Computed values

Formula & Space group & System & Functional & Remark & Result \\
\hline
monoclinic HZO & Pc & Zr-site Al, polar orthorhombic, layer-by-layer Hf/Zr ordering on (001), defect charge -1 & r2SCAN & such values missed their lab check, which had only other elements & initial-state Zr 3d binding-energy shift from the perfect crystal (one atom 3.8 Å from the defect's centre) -0.43 eV; initial-state Hf 4f binding-energy shift from the perfect crystal (one atom 4.2 Å from the defect's centre) -0.35 eV \\
monoclinic ZrO2 & P21/c & interstitial N, charge +1 & r2SCAN & such values missed their lab check, which had only other elements & initial-state Zr 3d binding-energy shift from the perfect crystal (one atom 2.2 Å from the defect's centre) 0.07 eV; initial-state Zr 3d binding-energy shift from the perfect crystal (one atom 2.5 Å from the defect's centre) 0.19 eV; initial-state Zr 3d binding-energy shift from the perfect crystal (one atom 3.0 Å from the defect's centre) 0.35 eV; initial-state Zr 3d binding-energy shift from the perfect crystal (one atom 3.1 Å from the defect's centre) 0.35 eV; initial-state Zr 3d binding-energy shift from the perfect crystal (one atom 3.2 Å from the defect's centre) 0.13 eV; initial-state Zr 3d binding-energy shift from the perfect crystal (one atom 3.5 Å from the defect's centre) 0.33 eV \\